Simulation summary

r2SCAN+rVV10 run on monoclinic O6PbTi2 (space group No. 12) finished: magnetic moment = 0.0 μB/atom
rev-vdW-DF2 run on trigonal SbTe2 (space group No. 164) finished: magnetic moment = 0.0 μB/atom